First-principles data

At the r2SCAN+rVV10 level, Cd(10-10)/monoclinic Al<sub>2</sub>O<sub>3</sub>(100) (remark: this method failed a lab check: work of separation) shows a work of separation of 0.428 J m-2. At the r2SCAN+rVV10 level, TaRu(110)/Mg<sub>2</sub>PN<sub>3</sub>(100) shows a smallest cross-interface atomic separation of 2.06 Å and a dipole potential step across the interface of 2.76 eV. At the r2SCAN+rVV10 level, I4/mmm Th2N2Te(101) on F-43m GaAs(110), fit 2 shows a work of separation of 0.593 J m-2, a smallest cross-interface atomic separation of 1.91 Å and a dipole potential step across the interface of -1.48 eV. According to r2SCAN+rVV10 with HSE06 band edges, TaO<sub>2</sub>(100) on a Cu<sub>2</sub>ZnGeSe<sub>4</sub>(103) substrate (remark: this method failed a lab check: a barrier's change between two metals on one substrate) has an electron Schottky barrier of 0.333 eV and a hole Schottky barrier of 0.462 eV. At the r2SCAN+rVV10 with HSE06 band edges level, a film of Ge(110) on BaSnO<sub>3</sub>(100), lattice match 4 shows a ΔE<sub>v</sub> (Ge relative to BaSnO<sub>3</sub>) of 2.98 eV and a ΔE<sub>c</sub> (Ge relative to BaSnO<sub>3</sub>) of 1.07 eV. At the r2SCAN+rVV10 with HSE06 band edges level, ThIr<sub>5</sub>(0001) on a GeF<sub>2</sub>(101) substrate (remark: this method failed a lab check: a barrier's change between two metals on one substrate) shows an electron Schottky barrier of 2.37 eV and a hole Schottky barrier of 2.78 eV. At the r2SCAN+rVV10 level, HoHg(111)/BeO(10-10) (remark: this method failed a lab check: work of separation) shows a work of separation of 1.76 J m-2. According to r2SCAN+rVV10, P4/nmm PrSF(001) on Fm-3m CaS(100) has a work of separation of 1.19 J m-2, a smallest cross-interface atomic separation of 2.68 Å and a dipole potential step across the interface of 1.56 eV. At the r2SCAN+rVV10 level, Xe(100)/GaAs(110) shows a work of separation of 0.119 J m-2, a smallest cross-interface atomic separation of 4.07 Å and a dipole potential step across the interface of -0.132 eV. At the r2SCAN+rVV10 with HSE06 band edges level, Au(110) on a Cu<sub>2</sub>CdSiS<sub>4</sub>(010) substrate (remark: this method failed a lab check: a barrier's change between two metals on one substrate) shows an electron Schottky barrier of 1.16 eV and a hole Schottky barrier of 1.19 eV. According to r2SCAN+rVV10, Zr(0001)/TaIr<sub>3</sub>(111) has a work of separation of 5.20 J m-2, a smallest cross-interface atomic separation of 2.60 Å and a work function difference (Zr minus TaIr<sub>3</sub>) of -1.02 eV. At the DFT (r2SCAN) level, orthorhombic SrCd<sub>4</sub>Sn<sub>2</sub> (space group Cmmm, no. 65) shows a formation enthalpy of -0.2 eV atom⁻¹. At the HSE06 with spin–orbit coupling level, an Al<sub>x</sub>Ga<sub>1−x</sub>N (x = 0.1875)/In<sub>x</sub>Al<sub>1−x</sub>N (x = 0.0625) heterostructure, pseudomorphic on In<sub>0.125</sub>Al<sub>0.875</sub>N(0001) shows a ΔE<sub>c</sub> (In<sub>0.0625</sub>Al<sub>0.9375</sub>N relative to Al<sub>0.1875</sub>Ga<sub>0.8125</sub>N) of 0.739 eV, a computed energy gap of Al<sub>0.1875</sub>Ga<sub>0.8125</sub>N of 3.62 eV and a computed energy gap of In<sub>0.0625</sub>Al<sub>0.9375</sub>N of 4.86 eV. At the r2SCAN+rVV10 level, KMgF<sub>3</sub>(100)/orthorhombic perovskite BaTiO<sub>3</sub>(100), lattice match 4 shows a work of separation of 0.829 J m-2, a smallest cross-interface atomic separation of 2.10 Å and a dipole potential step across the interface of -0.466 eV. At the r2SCAN+rVV10 with HSE06 band edges level, Ta<sub>4</sub>AlC<sub>3</sub>(0001) on a SnS<sub>2</sub>(0001) substrate (remark: this method failed a lab check: a barrier's change between two metals on one substrate) shows an electron Schottky barrier of 0.587 eV and a hole Schottky barrier of 1.70 eV. At the r2SCAN+rVV10 level, monolayer phosphorene on Ti(11-20) (remark: the sheet didn't stay whole) shows an ideal work of separation (unrelaxed) of 8.47 J m-2, an equilibrium interlayer distance d<sub>eq</sub> of 1.33 Å, a contact work function of 3.25 eV and a change in E<sub>vac</sub> after adding the 2D layer of 1.85 eV.